At the DD-r2SCAN level, an interstitial B atom (B$_\text{i}$) in Si (total spin moment of 0 μB in the +1 charge state and 1 μB in the 0 charge state) (remark: one charge is never the lowest (negative U); such values missed their lab check) shows a vertical photoionization energy (electron release from charge 0) of 0.94 eV and a vertical emission energy if radiative (hole capture at charge 0) of 0.21 eV.

At the HSE06 level, a vacancy of O next to interstitial H in β-Ga2O3 (C2/m) (on the O site with 4 Ga neighbours at a mean 2.01 Å, net spin 0 μB at charge +3 and 1 μB at charge +2, in a metastable form at charge +2) (remark: one charge is never the lowest (negative U); the pair isn't bound at some charges; such energies were too low in their lab check) shows a vertical photoionization energy (electron release from charge +2) of 1.71 eV.

At the r2SCAN level, a W atom occupying a Zr lattice site (W$_\text{Zr}$) in monoclinic ZrO$_2$ (P2$_1$/c) (total spin moment of 2 μB in the 0 charge state and 3 μB in the -1 charge state) (remark: such energies were too low in their lab check) shows a vertical photoionization energy (electron release from charge -1) of 1.23 eV.

At the HSE06 level, a Na atom occupying a Hf lattice site (Na$_\text{Hf}$) in baddeleyite-type HfO$_2$ (total spin moment of 2 μB in the +1 charge state and 1 μB in the 0 charge state) (remark: the same atoms are lower as another defect; the host also self-traps holes; such energies were too low in their lab check) shows a vertical photoionization energy (hole release from charge +1) of 2.19 eV.

According to r2SCAN, Si on Ga's site next to a vacancy of As in zinc-blende GaAs (F-43m) (net spin 0 μB at charge 0 and 1 μB at charge -1) (remark: the same atoms are lower as another defect; such energies were too low in their lab check) has a vertical photoionization energy (electron release from charge -1) of 0.39 eV and a vertical emission energy if radiative (hole capture at charge -1) of 0.57 eV.

At the r2SCAN level, interstitial Mn in diamond-cubic Ge (Fd-3m) (net spin 5 μB at charge +2 and 4 μB at charge +1) (remark: such energies were too low in their lab check) shows a vertical photoionization energy (electron release from charge +1) of 0.33 eV and a vertical emission energy if radiative (hole capture at charge +1) of 0.11 eV.

According to r2SCAN, the Si-vacancy pair (Si$_\text{Ga}$–V$_\text{O}$) in InGaZnO$_4$ (P2/m) (ordered-cation model, O site with local environment Ga×1, In×3, mean 2.15 Å, N↑ − N↓ equivalent to 0 μB at q = +3 and 1 μB at q = +2) (remark: one charge is never the lowest (negative U); the pair isn't bound at some charges; such energies were too low in their lab check) has a vertical photoionization energy (electron release from charge +2) of 0.92 eV and a vertical emission energy if radiative (hole capture at charge +2) of 0.88 eV.

At the HSE06 level, a W atom occupying a Hf lattice site (W$_\text{Hf}$) in ordered Hf$_{0.5}$Zr$_{0.5}$O$_2$ (Pc) (total spin moment of 1 μB in the -3 charge state and 0 μB in the -4 charge state) (remark: such energies were too low in their lab check) shows a vertical photoionization energy (electron release from charge -4) of 1.43 eV.

At the HSE06 level, an interstitial Ir atom (Ir$_\text{i}$) in beta-Si$_3$N$_4$ (total spin moment of 0 μB in the -1 charge state and 1 μB in the -2 charge state) (remark: one charge is never the lowest (negative U); such energies were too low in their lab check) shows a vertical photoionization energy (electron release from charge -2) of 2.32 eV and a vertical emission energy if radiative (hole capture at charge -2) of 3.45 eV.

According to HSE06, a Sn atom occupying an Al lattice site (Sn$_\text{Al}$) in AlN (total spin moment of 0 μB in the +1 charge state and 1 μB in the 0 charge state) (remark: one charge is never the lowest (negative U); such energies were too low in their lab check) has a vertical photoionization energy (electron release from charge 0) of 2.07 eV, a vertical emission energy if radiative (hole capture at charge 0) of 3.52 eV and a vertical photoionization energy (hole release from charge +1) of 5.55 eV.

According to DD-r2SCAN, a Re atom occupying a Si lattice site (Re$_\text{Si}$) in alpha-quartz SiO$_2$ (net spin moment: 4 μB for charge -1, 3 μB for charge -2, metastable defect configuration for charge -1) (remark: a lower electronic state was found; such values missed their lab check) has a vertical photoionization energy (electron release from charge -2) of 5.92 eV and a vertical emission energy if radiative (hole capture at charge -2) of 4.66 eV.

At the HSE06 level, an interstitial Co atom (Co$_\text{i}$) in α-Al$_2$O$_3$ (total spin moment of 1 μB in the 0 charge state and 0 μB in the -1 charge state) (remark: one charge is never the lowest (negative U); a lower electronic state was found; such energies were too low in their lab check) shows a vertical photoionization energy (electron release from charge -1) of 2.79 eV and a vertical emission energy if radiative (hole capture at charge -1) of 5.33 eV.